DFT results

Compound, Space group, Case, Functional, Remark, Result
TaW4Mo, P-3m1, -, PBEsol, -, "elastic stiffness coefficient c33 473.8 GPa; elastic stiffness coefficient c44 152.0 GPa; Poisson's ratio (Hill) 0.297; aggregate compressional wave velocity V_P 5.255 km s⁻¹; speed of sound (shear waves, polycrystal) 2.826 km s⁻¹; Debye temperature derived from elastic moduli 373.8 K"
LiCa2NTe, P4/mmm, "neutral Li vacancy, 30-atom cell", PBEsol, doubtful, M_tot per cell 0.111 μB; maximum site-projected spin moment 0.028 μB
Ti6WO12, "R-3, rhombohedral", -, r2SCAN+D3(BJ), -, net magnetic moment μ 0.32 μ_B/atom
GeS2, P42/nmc, -, LDA, -, directionally averaged hole effective mass (harmonic mean) 0.972 m0
Ba2TiSnO6, Fm-3m, -, r2SCAN, -, bulk modulus K 169 GPa
TiCrC, "R3m, rhombohedral", "neutral Cr vacancy (VCr), pure-element reservoirs, 36-atom supercell", r2SCAN, -, defect formation energy 1.93 eV
LaRhNiSnSb, "P4/nmm, tetragonal", -, PBEsol, -, "elastic stiffness coefficient c44 61.59 GPa; Poisson's ratio (Hill) 0.312; aggregate compressional wave velocity V_P 4.572 km s⁻¹; speed of sound (shear waves, polycrystal) 2.389 km s⁻¹; Debye temperature derived from elastic moduli 292.6 K"
Ti4CoBi2, "C2/c, monoclinic", "neutral Co vacancy (VCo), supercell size: 28 atoms", BEEF-vdW, -, D(E) averaged from about 0.4 eV below to about 0.4 eV above E_F 1.145 states/eV per atom
BeZn4S5, R3m, -, r2SCAN+D3(BJ)-ATM, -, directionally averaged hole effective mass (harmonic mean) 0.459 m0
Zn10S2TeSe7, "C2, monoclinic", intermediate pair, HSE06, -, shortest Te–Te distance 5.628 Å
NaCrSe2(11-20) surface, "R3m, rhombohedral", 3.7 Å thick film, r2SCAN+rVV10, -, net magnetic moment μ 0.75 μ_B/atom
Ba2NF(10-10) surface, "R-3m, rhombohedral", 5.7 Å thick film, r2SCAN+D3(BJ), -, surface energy per unit area 0.72 J m⁻²